1. gas-phase reaction Ti(nPr)(NMe2)3 → TiH(NMe2)3 + propene: transition-state theory on ωB97M-V//PBE0-D3(BJ) (remark: not checked against measurements) log10 of the high-pressure rate constant in s⁻¹ (200 °C) -3.3, log10 of the high-pressure rate constant in s⁻¹ (300 °C) -0.5, log10 of the high-pressure rate constant in s⁻¹ (400 °C) 1.5
2. a Ga vacancy with added 2 H near the interface of amorphous Al2O3 on amorphous InGa3Zn2O8, 2.2 Å into the amorphous InGa3Zn2O8 from interface 1: r²SCAN (remark: one site in one model; includes a wider rearrangement of the stack; not checked against measurements) binding energy (positive if bound) relative to 2 free H atoms (charge +1 before and after) 8.88 eV, binding energy (positive if bound) relative to 2 free H atoms (charge 0 before and after) 7.74 eV, binding energy (positive if bound) relative to 2 free H atoms (charge -1 before and after) 8.96 eV, binding energy (positive if bound) relative to 2 free H atoms (Fermi level at the VBM of amorphous InGa3Zn2O8) 9.23 eV